Compound; Case; Theory; EA [eV]
stannite-type CuZn2InS4; (100) facet, 8.1 Å slab; HSE; 3.3